Calculated properties

| Formula | Space group | System | Functional | Remark | Result |
|---|---|---|---|---|---|
| hydroxylated hexagonal La2O3(0001), with 10.0 OH per nm² | - | reaction O-H* + LaCp3 → O-La(C5H5)2* + CpH (first ligand exchange), 1.20 nm² cell | r2SCAN+rVV10 | - | Bader charge of the reacting H atom at the transition state 0.37 e; Bader charge of the reacting La atom at the transition state 2.04 e |
| Mo₂C | No. 60 | hafnium diffusion by exchange with a vacancy, on the Mo site, paired with a V_Mo, axes a < c < b | DFT-r2SCAN | not checked against measurements; activation energies built on it missed their lab check | migration energy in the (010) plane 2.60 eV; upper limit on the migration energy for diffusion in all three dimensions 2.79 eV; highest saddle-point energy for solute jumps, relative to the most stable solute–vacancy pair 1.81 eV |
| ZrSiO4 | I41/amd | Ru on Zr's site | DFT-HSE06 | less sure for a partly filled d or f shell; the host's gap may be too narrow | double donor level (+2/+1) above E_v 0.38 eV; double donor level (+2/+1) below E_c 6.08 eV; donor level (+1/0) above E_v 1.35 eV; donor level (+1/0) below E_c 5.10 eV; acceptor level (0/-1) above E_v 2.76 eV; acceptor level (0/-1) below E_c 3.70 eV |
| Co_2 cluster on α-cristobalite SiO₂(101) with 4.9 single silanols per nm² | - | putative global minimum, unreacted with the surface | r2SCAN+rVV10 | this method missed its lab check | energy gain per atom on clustering of isolated adatoms (positive if clustering is favorable) 0.87 eV; E_(N−1) + E_1 − E_N (adsorbed clusters and isolated adatom) 1.75 eV; binding energy per atom relative to free atoms (positive = bound) 1.71 eV |
| Rh | No. 225 | Ti_Rh-C_i pair, 108-atom host supercell | DFT-r2SCAN | not checked against measurements | binding energy (most stable structure identified, positive for attraction and negative for repulsion) 0.086 eV |
| uncovered (110) face of tantalum | - | surface Ta atom (bonded to H and 10 Ta, and to C and Si of the adsorbate; 0.2 Å above the adsorbate-free surface's top heavy atom) beside the adsorbed product of the step SiHMe3 → SiMe3* + H*, at a coverage of 0.81/nm² | PBEsol ΔSCF on r2SCAN+rVV10 geometries | its lab check passed, but had no case like this; the product may have lower forms | binding energy of the Ta 4f7/2 photoemission line (zero at the Fermi level, calibrated using one measured line) 22.08 eV; tantalum 4f7/2 core-electron binding energy shift (ΔCEBE) from the same level in the substrate 0.52 eV |
| amorphous In-Ga-Zn oxide (In:Ga:Zn = 2:3:1) | - | O atom (bonded to 2 In and 2 Ga; 3.38 Å from the defect) at interstitial H (charge +1; as a hydroxyl; nearest metals Ga at 2.4 Å, Ga at 2.5 Å, Ga at 2.9 Å, Ga at 2.9 Å and In at 3.4 Å) | DFT-r2SCAN | not checked against measurements; a learned potential made the glass; without the cell's charged background, about 0.2 eV higher per unit of positive charge; with the core hole its sign may differ | O 1s binding energy shift in the initial-state approximation, relative to the O mean in the pristine film 0.59 eV; initial-state O 1s core-level binding energy shift relative to the same atom in the defect-free structure 0.29 eV |
| bare, unpassivated (110) GaAs | - | Co atom (bonded to 7 C, and to Ga of the surface) of intact adsorbed CoCp(CO)2, at a coverage of 0.74/nm² | r2SCAN ΔSCF on r2SCAN+rVV10 geometries | not checked against measurements; less sure for a transition metal in a compound | initial-state part of the Co 2p3/2 shift (relative to Co bonded to 7 C in gaseous CoCp(CO)2) 1.71 eV |
| O₂ adsorbed at a fluorinated α-Al₂O₃(0001) surface carrying 5.1 singly coordinated and 5.1 bridging F atoms per nm² | - | intact molecule, surface coverage 0.73 nm^-2 | r2SCAN+rVV10 | - | d_min(O_ads···Al_surf), nonbonded 3.04 Å; largest-magnitude change in O-O bond length on adsorption (signed) -0.002 Å |
| Ge-I | - | substitutional tantalum, experimental lattice constant, charge state -1, spin S = 1, near-Td point symmetry | DD-PBE0 on HSE06 geometries | - | total germanium spin population 0.69 electrons; total tantalum spin population 1.31 electrons |
| am-In₂O₃ | - | In atom (bonded to 6 O; 2.37 Å from the defect) at an O vacancy holding one H (charge +1; as H on metal; the missing O was bonded to 4 In; nearest metals In at 2.3 Å, In at 2.4 Å, In at 2.5 Å, In at 2.5 Å and In at 3.0 Å) | LAK on r2SCAN geometries | such values missed their lab check, which had only other elements; a learned potential made the glass; the sign means little, as η is near 1 | C_Q(¹¹⁵In) 97 MHz |
| gaseous GeH(NMe2)2 | - | name: bis(dimethylamido)hydridogermanium | binary-encounter-Bethe (BEB) theory on G0W0 levels//ωB97X-D3(BJ) | not checked against measurements | total ionization cross section at an incident electron energy of 50 eV 20.9 Å²; total ionization cross section at an incident electron energy of 70 eV 21.8 Å²; total ionization cross section at an incident electron energy of 100 eV 20.9 Å²; total ionization cross section at an incident electron energy of 200 eV 16.3 Å²; total ionization cross section at an incident electron energy of 500 eV 9.40 Å²; total ionization cross section at an incident electron energy of 1000 eV 5.66 Å² |
| 4H-SiC slab with a bare (112̄0) face | - | surface Si atom (bonded to 3 C, and to C of the adsorbate; 0.1 Å above the adsorbate-free surface's top heavy atom) beside reacted GaMe3 (split into C2H6Ga (on C) and CH3 (on Si)), at a coverage of 0.93/nm² | r2SCAN ΔSCF on r2SCAN+rVV10 geometries | its lab check passed, but had no case like this; other products may be lower | binding energy E_b of the silicon 2p3/2 level with respect to the vacuum level of the surface without adsorbates (calibrated to one measured line) 105.15 eV; silicon 2p3/2 core-electron binding energy shift (ΔCEBE) from the same level in the substrate -0.39 eV; Si 2p3/2 CLS in the initial-state approximation, relative to the substrate peak -0.63 eV; core-hole screening contribution to the Si 2p3/2 BE shift relative to the substrate signal 0.24 eV |
| one Si atom on free-standing monolayer h-BN with a four-atom hole (one B and its three neighbours) | - | - | transition-state theory on r2SCAN+rVV10 | not checked against measurements; bonds of the sheet break open; only between two bound sites, not for getting free; leaving the opening costs more; rough, by a factor of ten or more; no tunnelling | log10 of the rate constant in s⁻¹ for crossing the barrier through the sheet from the landing site at 25 °C -13.0; log₁₀ of the TST pre-exponential factor in s⁻¹ for through-sheet crossing from the landing site, 25 °C 12.7; log10 of the rate constant in s⁻¹ for crossing the barrier through the sheet from the landing site at 400 °C 1.3; log₁₀ of the TST pre-exponential factor in s⁻¹ for through-sheet crossing from the landing site, 400 °C 12.7 |
| elementary step MoBr₄* → MoBr₃* + Br* on Mo₃Si(110) (Si termination) with CH₃ pre-adsorbed at 7.4 per nm² | - | simulation cell of 1.35 nm² in the surface plane | optB88-vdW//rev-vdW-DF2 | the same calculation in rev-vdW-DF2 missed its lab check on clean surfaces' barriers; the layer has a lower arrangement that the search missed; the barrier may be far too high, as the top wasn't joined to the reactant; any barrier to entering the layer is left out; no saddle, as the path falls straight to the products | energy of the highest point on the proposed path relative to the gas-phase reactant 0.42 eV |
| AlAs (F-43m) at a substitutional Si doping level of 6.8×10²⁰ cm⁻³ (As-site dopant fraction x = 3.12%) | - | without spin-orbit coupling, periodic arrangement of neutral dopant atoms, undoped bulk r2SCAN cell dimensions | DFT-r2SCAN | the same calculation in HSE06 missed its lab check | theoretical change in the gap between the host-like VBM and CBM on doping -0.123 eV |
| uncovered (0001) face of ruthenium | - | band of the antisymmetric C-H stretch of CH3 bonded to N (2 modes per cell) at the reacting site after the step SiMe3* → SiMe2* + Me* (earlier: SiMe3(NMe2) dissociates at its bond to NMe2), lateral cell size 1.0 nm² | DFT-PBEsol | not checked against measurements; the product may have lower forms | IR intensity per cell from the dynamic dipole normal to the surface 0.9 km/mol |
| [Cu(NH₂OH)₃(H₂O)₃]2+ in water | - | octahedral, doublet, ligand bound by 1 O on N and 2 amine N, protonated at O on N ×2 and amine N; ligand, in any protonation state: hydroxylamine | B3LYP-D4/C-PCM with no outer waters | - | O–H bond length for the most positively charged H 0.972 Å; zero-point energy correction 536.4 kJ mol⁻¹; ligancy of Cu 6 |
| Hf₀.₅Zr₀.₅O₂ (polar orthorhombic, No. 29) doped with Y and Ta on 6.25% and 6.25% of the cation sites respectively | - | (001) film with ε_xx = ε_yy = -2% in the film plane, one Hf₁₄Zr₁₄Y₂Ta₂O₆₄ SQS supercell, all polar units switched together via the tetragonal phase | DFT (LDA) | the same calculation in r2SCAN+rVV10 missed its lab check; real films switch at far lower fields | intrinsic E_c from the steepest slope of the path (forward) 12.2 MV/cm; intrinsic switching field from the maximum slope of the energy path, backward 12.4 MV/cm |
| M-phase (P21/c) Hf₀.₅Zr₀.₅O₂ (001) film with 6 layers of metal ions and vacuum on both sides | - | 2×1 cell with Hf and Zr in alternating planes, unpassivated surfaces, 2 Gd replacing Hf and 1 O vacancy per 53-Å² cell, dopants centrally placed | r2SCAN+rVV10 | not checked against measurements; its sign can depend on which middle layer the dopants took | change in vacuum level difference upon doping (initially higher-E_vac face minus initially lower-E_vac face) -0.61 eV |
| monoclinic (P21/c) HfO2 with La on 6.25% of the cation sites and V on 6.25% of the cation sites | - | stress-free, one quasi-random Hf28La2V2O64 cell | DFT-HSE06 | not checked against measurements | direction-averaged optical permittivity 4.37 |
| Mo((CH3)3CN)2Cl2 adsorbed on Mo(110) precovered with 6.8 Cl per nm² | - | simulation cell of 1.75 nm² in the surface plane | rev-vdW-DF2 | this method missed its lab check on clean surfaces; a ligand has nearly left the adsorbed molecule | surface binding energy of the adsorbate, E_b (negative if bound) -1.98 eV |
| (001)-oriented anatase-phase TiO₂ with HCl adsorbed on its previously bare surface at an areal density of 1.6 nm⁻² | - | removal of one surface atom as H2O(g), lateral cell area of 1.28 nm² | rev-vdW-DF2//r2SCAN+rVV10 | not checked against measurements; a rebuilt layer, which a real surface needn't reach; an upper bound; the starting surface has a lower form | removal energy at the easiest site found, with any ligands taken from the surface 1.92 eV |
| H₂O₂ on GaN(0001) with 75% of top Ga sites capped by NH₂ and 25% by NH₃ | - | intact molecule, surface coverage 0.95 nm^-2 | rev-vdW-DF2//r2SCAN+rVV10 | not checked against measurements; the slab has an unscreened polarization field | adsorption energy, negative when adsorption is favourable -0.43 eV |